Simulation summary

Compound  Symmetry  System  Theory  Conduction band minimum below the vacuum level [eV]
La(H<sub>2</sub>PO<sub>2</sub>)<sub>3</sub>·H<sub>2</sub>O  P-1, triclinic  (010) surface plane, top layer half a plane of H, then O, from the bulk band edges  r²SCAN+rVV10  2.09
Ca2TiO4  Pnma  (010) surface, ending in half a plane of Ca over O, from the bulk band edges  r²SCAN  1.04
SrV<sub>2</sub>O<sub>5</sub>  Pmmn, orthorhombic  (001) surface plane, top layer 2 O, then Sr, from the bulk band edges  HSE06  2.26
TiSn9O20  C2/m  (11-1) surface, ending in 5 O over TiSn4, from the bulk band edges  HSE06  5.84
Ag2AlBSe4  I-4  (101) surface, ending in Ag over Se, from the bulk band edges  r²SCAN  3.70
In<sub>2</sub>AlN<sub>3</sub>  Cmc2<sub>1</sub>, orthorhombic  (110) surface plane, top layer InAlN, then N, from the bulk band edges  r²SCAN  4.31
BiInO<sub>3</sub>  C2/c, monoclinic  (111) surface plane, top layer half a plane of O, then Bi, from the bulk band edges  r²SCAN  2.73
alpha-CaAlF5  C2/c  (110) surface, ending in F over F and Ca, from the bulk band edges  r²SCAN  1.12